Formula, Symmetry, System, Method, Remark, Result, observed
Si4CGe3, Amm2, -1.5% uniaxial strain along [100], PET-OMAD-S (machine-learned potential), -, elastic strain energy 1.656 meV per atom; stress along the uniaxial loading direction (positive for tension) -1.966 GPa, -
tetragonal GaAgS2, -, -, DFT-PBEsol, -, "theoretical direct gap E_g,dir 0.931 eV", "band gap = 2.7 eV (300 K, thermal gap)"
MoSnS4, P-6m2, -, r²SCAN+D3(BJ), -, "theoretical direct gap E_g,dir 1.210 eV", -
Mo2TaTi, Imm2, +1% biaxial strain in the (100) plane, SevenNet-0 (machine-learned potential), -, elastic strain energy 1.812 meV per atom; avg. in-plane stress (+ = tension) 1.752 GPa, -
InSc6N7, C2/m, -, MACE-MPA-0 (machine-learned potential), without LO-TO splitting, highest phonon wavenumber at q = 0 (without LO–TO splitting) 600 1/cm, -
Mn2Ba2OSe2F2, I4/mmm, spins alternating (101) planes, LDA+U, -, theoretical energy band gap 1.5 eV, -
alpha-FeBiO3, -, at 15 GPa, PBEsol+U, -, total magnetic moment per atom 0.0 Bohr magnetons per atom, "FeBiO3 (perovskite): saturation moment per atom = 0.01 μB (in a saturating field, 5 K, weak ferromagnetism of canted antiferromagnet, epitaxial film, SQUID magnetometry)"
Au3Pd2Ir, C2/m, -, DFT-PBE, -, density of states within about 0.2 eV of the Fermi energy 0.926 states/eV per atom, -
GeAs2STe3, R3m, -, rev-vdW-DF2, -, E_f -0.1 eV per atom, -
VZrTiSi6, P2, -, DFT (r2SCAN), -, volume per atom 14 A^3/atom, -
MgZnSe2, P3m1, -0.8% biaxial strain in the (0001) plane, DFT-PBEsol, -, unit-cell edge length a 4.053 Å; lattice parameter c 6.752 Å; ρ 4.281 g/cm3; average nearest-neighbor distance ⟨d_NN⟩ 2.468 Å; shortest bond length from Mg to its first coordination sphere 2.521 Å; longest Mg bond length in the first coordination shell 2.581 Å, -
WS2, P2_1/c, -3% uniaxial strain along [001], DFT-PBEsol, -, unit-cell edge length a 6.051 Å; lattice constant b 6.000 Å; lattice parameter c 5.997 Å; ρ 8.370 g/cm3; average nearest-neighbor distance ⟨d_NN⟩ 2.346 Å; shortest bond length from S to its first coordination sphere 2.316 Å, "unstrained WS2 (hexagonal, P63/mmc): density = 7.5 g/cm³ (298 K)"
CuAg2Co, Ama2, +2% uniaxial strain along [010], EAM (force field), -, volume per atom 15 A^3/atom, -
Mg2ZrSnO6, P4/mmm, -, DFT (LDA), -, effective mass of electrons 0.26 m0, -
Co, Fm-3m, -, PET-OMat-S (machine-learned potential), -, v_L (polycrystal) 5.758 km/s; transverse elastic wave velocity in the polycrystal 3.287 km/s; Debye temperature Θ_D from the average sound velocity 491.0 K, "Debye temperature = 410 K (cubic); Co (fcc + hcp): transverse speed of sound = 2.98 km/s (polycrystal, cast, mixed 33% fcc and 67% hcp); Co (hcp, P63/mmc): longitudinal speed of sound = 5798 m/s (polycrystal)"
In3GaP2As2, Amm2, at 2 GPa, HSE06@PBE, -, "theoretical direct gap E_g,dir 0.966 eV", -